We ran B1WC on BaSiCl4F2 [I4/mmm] and found that its calculated band-gap energy is 5.40 eV.
When SrCoRuGe2 [I-4m2] is calculated with HISS, the calculated band-gap energy is 0.00 eV.
When Al4P3Sb [Amm2] is calculated with B3PW91, the calculated band-gap energy is 1.45 eV.
When Sn2TiS6 [C2/m] (on the lattice of Sn2TiSe6) is calculated with HSE06, the calculated band-gap energy is 0.65 eV.
When Be3Hg2ZnS6 [P3m1, No. 156] (biaxially strained by -3.6% in the (0001) plane) is calculated with HSE06, the calculated band-gap energy is 0.59 eV.
We ran MS-PBEl on NbGaN2 [P3m1, No. 156] and found that its calculated band-gap energy is 0.00 eV.
When KTaO3 [Pm-3m] (+1.2% shear strain between [001] and [110]) is calculated with HSE06, the calculated band-gap energy is 3.55 eV. When unstrained KTaO3 (Pm-3m) is measured, the band gap is 3.4 eV.
When ScIn2AlN4 [Cmmm] (at 1.5 GPa) is calculated with LDA, the calculated band-gap energy is 1.02 eV.
We ran HSE06 on Ca5Se4Te [I4/m, No. 87] and found that its calculated band-gap energy is 2.83 eV.
We ran PBEsol on MoPd5 [P-62m, No. 189] and found that its calculated band-gap energy is 0.00 eV.
We ran vdW-DF2 on Mg5CdTe3Se3 [Pmm2, No. 25] and found that its calculated band-gap energy is 0.00 eV.
We ran HISS on In2Ga2STe3 [P3m1, No. 156] (+3% biaxial strain in (0001), no Poisson relaxation) and found that its calculated band-gap energy is 0.92 eV.
When SrGe2Br6 [C2/m, No. 12] is calculated with r2SCAN, the calculated band-gap energy is 2.76 eV.
When GeSi3O8 [C2/m, No. 12] is calculated with B3LYP, the calculated band-gap energy is 6.41 eV.
We ran LDA on Hf2AlSi2 [Immm, No. 71] and found that its calculated band-gap energy is 0.00 eV.
When Th2N2Se [P-3m1, No. 164] (under uniaxial strain of -1% in the [1-100] direction) is calculated with AK13, the calculated band-gap energy is 2.33 eV.
We ran DSH on IF3 [Cmc21] (at 2 GPa) and found that its calculated band-gap energy is 4.41 eV.
When SnW4S3Se7 [P3m1, No. 156] is calculated with LDA, the calculated band-gap energy is 0.00 eV.
When Ti2ZrVGe2 [P-4m2] (-1.5% biaxial strain in the (001) plane) is calculated with HSEsol, the calculated band-gap energy is 0.00 eV.
We ran WC on ScYO3 [R-3] and found that its calculated band-gap energy is 4.43 eV. Measurements on ScYO3 (amorphous) find a band gap of 6.0 eV (film).
When NaGaIn2Cl6 [R-3] is calculated with GW (G0W0 from HSE06), the calculated band-gap energy is 4.91 eV.
We ran vdW-DF3-opt2 on CsTlSnF6 [P312, No. 149] and found that its calculated band-gap energy is 4.46 eV.
We ran HSE06 on Be2Cd2Se3S [Cm, No. 8] and found that its calculated band-gap energy is 2.45 eV.
When Ca2Pt2Ga [Immm, No. 71] is calculated with PBEsol, the calculated band-gap energy is 0.00 eV.